Computed values

OH-terminated amorphous Ta2O5 (4.7 OH nm⁻²), reaction [C2H3O2]* + MoCl5 → Cl* + [C2H3O2]MoCl4* at a full inhibitor layer of acetic acid (bound by AcOH + OH* → C2H3O2* + H2O; 3.9 per nm²), less one molecule per cell,, 1.27 nm² cell by r2SCAN+rVV10 (remark: an unconfirmed saddle; one patch of a glass that a learned potential made; other bonds change too; the slab has a lower form) => net Bader charge of the reacting Ta atom at the TS 2.98 e, net Bader charge of the reacting O atom at the TS -1.25 e, net Bader charge of the reacting Mo atom at the TS 2.11 e, net Bader charge of the reacting Cl atom at the TS -0.35 e